formula; system; functional; remark; result
SiBr₂I on Si-terminated h-MoSi₂(101̄1); -; rev-vdW-DF2; "this method missed its lab check; the surface itself rearranges; some starts fell apart, so it may be short-lived"; formation energy (gas-phase reference states: HBr, SiH₄, HI, H₂) -3.40 eV
substitutional chlorine impurity (Cl_O) in amorphous In-Ga-Zn-O of composition In:Ga:Zn = 2:1:2; on the oxygen site formerly bound to gallium at 1.94 Å, zinc at 1.98 and 1.99 Å and indium at 2.22 Å, Fermi energy at the conduction band edge, with respect to ½Cl₂ and ½O₂; r²SCAN; "a learned potential made the glass; not checked against measurements; one site in one model"; formation energy at charge +1 1.73 eV
Ta((CH3)3CNH2)(NH2) adsorbed on N-terminated ε-TaN(10-11); -; r2SCAN+rVV10//rev-vdW-DF2; the same calculation in rev-vdW-DF2 missed its lab check; formation energy referenced to solid Ta and gas-phase CH₄, NH₃ and H₂ 0.46 eV
adsorbed CH₂ on Si-terminated Mo₅Si₃(110); -; RPBE//rev-vdW-DF2; the same calculation in rev-vdW-DF2 missed its lab check; E_f (vs. CH₄(g), H₂(g)) 0.92 eV
a-InGaZnO₄ containing one V_O; site mean, EF set to the CBM, μ = ½E(O₂); HSE; "a learned potential made the glass; not checked against measurements"; formation energy at charge +2 3.26 eV
CH₂OH adsorbed on a (0001) ruthenium surface already carrying 1.3 ethylcyclopentadienyl ligands per square nanometer; slab cell with a surface area of 1.59 nm²; r2SCAN+rVV10//rev-vdW-DF2; the same calculation in rev-vdW-DF2 missed its lab check on clean surfaces; reaction energy to form it from the gases CH₄, H₂O and H₂ 0.80 eV
SiCl2N(C(CH3)(NCH(CH3)2))(CH(CH3)2) adsorbed on Si-terminated NiSi2(111); -; rev-vdW-DF2; this method missed its lab check; formation energy relative to CH₄(g), NH₃(g), SiH₄(g), HCl(g) and H₂(g) 3.53 eV
interstitial Cl in amorphous In2O3; at a site where it rests at charge -1 as a chloride ion, with Cl bonded to In at 2.58 Å, In at 2.60 Å, In at 2.96 Å, Fermi level at the conduction band minimum, against ½Cl2; HSE; "a learned potential made the glass; not checked against measurements; one site in one model"; formation energy at charge -1 -0.07 eV
Cp adsorbed on Al-terminated θ-CuAl2(001); -; rev-vdW-DF2; this method missed its lab check; E_f (vs. CH₄(g), H₂(g)) 4.99 eV
SiH3 adsorbed on Rh(111) precovered with 7.0 Cl per nm²; 1.01 nm² cell; RPBE//rev-vdW-DF2; "the same calculation in rev-vdW-DF2 missed its lab check on clean surfaces; an adsorbed state may be short-lived"; E_f (vs. SiH₄(g), H₂(g)) -0.12 eV
Rh(CH3C(CH2)CH3)(CO)2 adsorbed on Al/Rh-terminated RhAl(110); -; optB88-vdW//rev-vdW-DF2; the same calculation in rev-vdW-DF2 missed its lab check; formation energy referenced to solid Rh and gas-phase CH₄, H₂O and H₂ 4.21 eV
C vacancy close to the SiO₂/4H-SiC interface, SiO₂ covering both polar faces of the 4H-SiC; 1.3 Å into the 4H-SiC from interface 1, the Si face, (0001), of 4H-SiC against SiO2, at a site bonded to 4 Si, Fermi level at the VBM of 4H-SiC, against graphite; r²SCAN; "one site in one model; includes a wider rearrangement of the stack; not checked against measurements"; formation energy of the defect with charge q = 0 4.61 eV
Co(CH3C(O)CHC(CH2)O)(acac) adsorbed on Al/Co-terminated CoAl(110); acac: acetylacetonate; RPBE//rev-vdW-DF2; "the same calculation in rev-vdW-DF2 missed its lab check; the program warned about an electronic state"; formation energy referenced to solid Co and gas-phase CH₄, H₂O and H₂ 13.26 eV
OH adsorbed on the Mo(110) surface precovered with 2.7 × 10^14 CH₂CHCH₂/cm²; slab cell with a surface area of 1.12 nm²; RPBE//rev-vdW-DF2; the same calculation in rev-vdW-DF2 missed its lab check on clean surfaces; "E_f (vs. H₂O(g), H₂(g)) -0.68 eV; weakening of adsorption relative to the clean surface (positive if weaker) 0.20 eV"
CH₂C(O)CHCCH/IrAl(110) with mixed Al/Ir termination; -; RPBE//rev-vdW-DF2; the same calculation in rev-vdW-DF2 missed its lab check; reaction energy to form it from the gases CH₄, H₂O and H₂ 7.06 eV
adsorbed CHCCH on Al-terminated RuAl(100); -; RPBE//rev-vdW-DF2; the same calculation in rev-vdW-DF2 missed its lab check; E_f (vs. CH₄(g), H₂(g)) 4.90 eV